| Crystal | Symmetry | Method | Calculated bandgap [eV] |
|---|---|---|---|
| Sb2C4O5F12 | C2/c | r²SCAN+D4 | 4.98 |